Calculated properties

We ran r2SCAN ΔSCF on r2SCAN+rVV10 geometries on a surface Hf atom (bonded to 6 O, and to F of the adsorbate; 3.3 Å below the adsorbate-free surface's top heavy atom) beside intact adsorbed CH3F on amorphous HfO2 bearing 6.7 OH groups per square nanometer (coverage 0.84 per nm²) (remark: its lab check passed, but had no case like this; one small patch, and a learned potential made the glass; less sure for a transition metal in a compound) and found that its core-level Hf 4f7/2 binding-energy shift (relative to the substrate's own line) is 0.32 eV, its initial-state part of the Hf 4f7/2 shift (relative to the substrate's own line) is 0.21 eV and its final-state (screening) part of the Hf 4f7/2 shift (relative to the substrate's own line) is 0.11 eV.